Calculated properties

TaZnGa2 [Cmmm]
functional: DFT (r2SCAN)
B0: 141 GPa

Li1 Nd1 O8 W2 [No. 82]
functional: DFT (r2SCAN)
ΔEf: -2.71 eV atom⁻¹

N36 Ta1 Zn17 Zr17 [No. 8]
functional: DFT (r2SCAN)
magnetization M: 0.00 μB per atom

Ba1 C4 Hf8 O8 [No. 164]
functional: DFT (r2SCAN)
magnetization M: 0.00 μB per atom

Al1 Os4 Sc1 Ta1 Ti1 [No. 123], (201) slab
functional: DFT (r2SCAN)
work function φ: 4.10 eV

BiCdZnO2(PO4) [Pnma], (210) surface
functional: DFT-PBEsol
specific surface energy: 0.70 J/m^2

Al3 F18 Na1 Si2 [No. 164]
functional: DFT (r2SCAN)
density: 2.41 g/cc
energy relative to competing phases: 55 meV/atom
cohesive energy: 5.11 eV atom⁻¹

Pb3 Pd5 [No. 15], (40-1) slab
functional: DFT (r2SCAN)
specific surface energy: 0.89 J/m^2